Calculated properties

| Compound | Space group | System | Functional | Formation energy [eV] |
|---|---|---|---|---|
| monoclinic AgF5Rh | C2/c, no. 15 | neutral Rh monovacancy, 28-atom cell, from the pure elements | DFT-PBEsol | 4.16 |